- zinc-blende silicon carbide, Ti_C, defect charge +1, 1 unpaired spin, Ti shifted off its lattice site, akin to an interstitial-vacancy complex: HSE06 (remark: from a small supercell, whose images affect the defect strongly) titanium–carbon separation (3 closest C atoms neighbouring Ti or its initial position) 2.15 Å, longitudinal force constant between Ti and each of the 3 nearest C atoms neighboring it or its starting site 6.6 eV/Å², titanium–silicon separation (3 closest Si atoms neighbouring Ti or its initial position) 2.27 Å, longitudinal force constant between Ti and each of the 3 nearest Si atoms neighboring it or its starting site 15.4 eV/Å², Ti–Si distance (4th nearest Si among the neighbors of Ti and of its original site) 2.95 Å, Ti–Si bond-stretching force constant (4th closest Si atom among the neighbours of Ti and of its original site) -0.2 eV/Å²